| Formula | Symmetry | Case | experimental value | Functional | Remark | Result |
|---|---|---|---|---|---|---|
| HfCoB | P-62m, no. 189 | - | - | r2SCAN | - | density of states within about 0.2 eV of the Fermi energy 0.276 states/eV per atom |
| BiFeO3 | R3c, no. 161 | +1% biaxial strain in the (0001) plane, other dimensions held | unstrained BiFeO3 (perovskite, R3c): ordered moment 3.7 μB (for Fe, neutron diffraction) | PBEsol | not the ground state | density of states within about 0.2 eV of the Fermi energy 0.622 states/eV per atom; spin polarisation in the vicinity of the Fermi level -59.35 %; highest spin magnetic moment among all atomic sites 2.902 μ_B; average in-plane stress (tensile positive) 3.050 GPa |
| VNbC2 | P-6m2, no. 187 | - | - | PBE | - | density of states within about 0.2 eV of the Fermi energy 0.766 states/eV per atom; mean Fermi velocity ⟨v_F⟩ 2.881 10⁵ m/s; spin polarisation in the vicinity of the Fermi level 4.50 %; highest spin magnetic moment among all atomic sites 0.515 μ_B |
| FeSe | P6_3/mmc, no. 194 | - | - | LDA | - | density of states within about 0.2 eV of the Fermi energy 1.108 states/eV per atom; mean Fermi velocity ⟨v_F⟩ 2.666 10⁵ m/s; spin polarisation in the vicinity of the Fermi level -27.40 %; highest spin magnetic moment among all atomic sites 1.558 μ_B |
| 211 MAX phase Zr2AlC | - | - | - | PBE | - | density of states within about 0.2 eV of the Fermi energy 0.329 states/eV per atom |
| LaZn | Pm-3m | - | - | vdW-DF-C09 | - | density of states within about 0.2 eV of the Fermi energy 0.952 states/eV per atom; mean Fermi velocity ⟨v_F⟩ 4.672 10⁵ m/s |
| RuCoNiSi6 | P3m1, no. 156 | +1.5% biaxial strain in the (0001) plane | - | r2SCAN+rVV10 | - | density of states within about 0.2 eV of the Fermi energy 0.298 states/eV per atom |
| CuBi | R-3m, no. 166 | on the lattice of CuIn | - | rSCAN | - | density of states within about 0.2 eV of the Fermi energy 0.313 states/eV per atom; mean Fermi velocity ⟨v_F⟩ 13.75 10⁵ m/s |